rev-vdW-DF2 predicts that BuNH2 adsorbed on TiN(111), with a full layer of O in the places of the next N (non-dissociative adsorption, θ = 1.08 nm⁻²) (remark: an idealized termination; a bond of the surface opens) has a d_min(N_ads-Ti_surf) of 2.15 Å.

r²SCAN+rVV10 gives MeNH2 adsorbed on bare C54-TiSi2(001) (non-dissociative adsorption, θ = 0.64 nm⁻²) (remark: the thin slab distorts; the surface is metastable, as it has a lower form) a d_min(N_ads-Ti_surf) of 2.24 Å, a largest-magnitude change in C-N bond length on adsorption (signed) of 0.015 Å, a largest-magnitude change in N-H bond length on adsorption (signed) of 0.006 Å and a largest-magnitude change in C-H bond length on adsorption (signed) of -0.005 Å.

r²SCAN+rVV10 predicts that NH adsorbed on hydroxylated anatase TiO2(001), with 4.7 terminal OH per nm² (coverage 0.78 per nm², intact) (remark: the real surface's reconstruction is left out; at best metastable, as a reacted form is lower in r2SCAN+rVV10) has a d_min(N_ads-Ti_surf) of 1.98 Å, a d_min(N_ads-O_surf) of 1.45 Å, a minimum H-bond length, surface O-H···N (H···acceptor distance) of 1.49 Å and a largest-magnitude change in N-H bond length on adsorption (signed) of -0.021 Å.

vdW-DF2 predicts that N2O on unpassivated, bare Ti(0001) (non-dissociative adsorption, θ = 0.84 nm⁻²) (remark: at best metastable, as a reacted form is lower in r2SCAN+rVV10) has a d_min(N_ads-Ti_surf) of 1.99 Å.